Computed values

| formula | system | functional | remark | EB(Zn 2p3/2) (adsorbate-free surface E_vac = 0, calibrated to one experimental line) [eV] |
|---|---|---|---|---|
| a-InGaZnO4 functionalized with OH at 6.9 groups/nm² | surface Zn atom (bonded to 4 O; 3.5 Å below the adsorbate-free surface's top heavy atom; one of 2 alike) beside reacted AlEt3 (split into C4H10Al (on O) and C2H5 (on Ga)), adsorbed at an areal density of 0.86/nm² | PBEsol ΔSCF on r2SCAN+rVV10 geometries | its lab check passed, but had no case like this; one small patch, and a learned potential made the glass; the surface is metastable, as it has a lower form; its calibration, in a metal, may not carry over; other products may be lower | 1025.96 |
| hydroxylated w-ZnO(0001) with a bridging OH coverage of 5.6 nm⁻² | surface Zn atom (bonded to 3 O, and to O of the adsorbate; 1.3 Å below the adsorbate-free surface's top heavy atom; Zn-O 1.96 to 2.00 Å, Zn-adsorbate O 1.93 Å) beside intact adsorbed acetic acid, adsorbed at an areal density of 0.92/nm² | PBEsol ΔSCF on r2SCAN+rVV10 geometries | the slab has an unscreened polarization field; the slab's own field lowers the top's lines by roughly 0.2 eV against the substrate's; its calibration, in a metal, may not carry over; at best metastable, as a reacted form is lower; a bond of the surface opens | 1023.91 |